r2SCAN (on a learned potential's structures, which DFT didn't relax again where its forces were small, with any size correction from that potential's own relaxations) predicts that NaCdF3 (No. 161) (ion: Na, by: vacancy, directions: 3) has an activation barrier for sodium vacancy migration in three dimensions of 0.98 eV.